Simulation summary

compound, space group, case, method, remark, surface energy relative to the bulk and H2 molecules [J/m²]
R8 silicon(11-20), R-3, 16.4 Å thick hydrogen-passivated film, r2SCAN, -, 0.065
3C-silicon carbide(110), F-43m, 12.4 Å thick hydrogen-passivated film, LDA, doubtful: it includes the strain energy of another functional's geometry, -0.227
Sn3Ge, P3m1, "(11-20) surface, 6.8 Å film, hydrogen-capped", PET-OMat-S (machine-learned potential), -, 0.347
zinc-blende SiGe(110), -, 9.8 Å thick hydrogen-passivated film, PBEsol, -, 0.266
R8 germanium(11-20), R-3, 7.5 Å thick hydrogen-passivated film, LDA, doubtful: it includes the strain energy of another functional's geometry, 0.314
SnGe(110), F-43m, 11.0 Å thick hydrogen-passivated film, r2SCAN, doubtful: it includes the strain energy of another functional's geometry, 0.420
SiSn(010), Amm2, 8.4 Å thick hydrogen-passivated film, SevenNet-l3i5 (machine-learned potential), -, 0.652
SnSiGe2(100), C2/m, 13.7 Å thick hydrogen-passivated film, LDA, doubtful: it includes the strain energy of another functional's geometry, 0.179
Sn2GeSi(11-20), P3m1, 8.6 Å thick hydrogen-passivated film, PBE, -, 0.133
SnSi2Ge3, I-4m2, "(100) surface, 4.1 Å film, hydrogen-capped", PBE, -, 0.263
lonsdaleite (carbon), -, "(10-11) facet, 4.8 Å thick hydrogen-passivated film", WC, doubtful: it includes the strain energy of another functional's geometry, -0.934
SnSi5, Imm2, "(010) surface, 5.9 Å film, hydrogen-capped", PBE, doubtful: it includes the strain energy of another functional's geometry, 0.138
SnGe4Si(11-20), P3m1, 4.1 Å thick hydrogen-passivated film, PET-MAD-S 1.6 (machine-learned potential), -, 0.361
Si2GeSn(11-20), P3m1, 4.1 Å thick hydrogen-passivated film, PBEsol, -, 0.224
hexagonal diamond tin(0001), P63/mmc, 11.4 Å thick hydrogen-passivated film, r2SCAN, -, 0.398